First-principles data

Task: estimate the PBE result for PbTi2SnO6 (#123) (remark: doubtful).
Answer: mean electron effective mass 0.69 electron masses